DFT results

* LaCoSi2 (space group Cmcm, orthorhombic), (110)-oriented surface: RPBE ΔE_H (RPBE) -0.30 eV
* L21 Co2ZnGe: DFT (r2SCAN) magnetic moment per atom 0.0 Bohr magnetons per atom
* BaAl2 (space group Fd-3m, cubic), (111)-oriented surface, different surface termination: DFT (r2SCAN) surface energy 0.6 J/m²
* Tl2CuInCl6 (space group R3): r2SCAN+rVV10 mean atomic volume 26 Å^3/atom
* Ge: the Ge(001) surface with 3 O and 2 H added, structure cc2a71: DFT (r2SCAN) energy change from the start -3.24 eV
* Ba3Ir4Sb4 (space group I-43m), (110) surface, another cut: r2SCAN+rVV10 surface energy 0.8 J/m²
* Mg4RhPt (space group P4/mmm): DFT (r2SCAN) formation energy from the elements -0.5 eV/atom
* SrYNi4 (space group F-43m): DFT (r2SCAN) magnetic moment per atom 0.0 Bohr magnetons per atom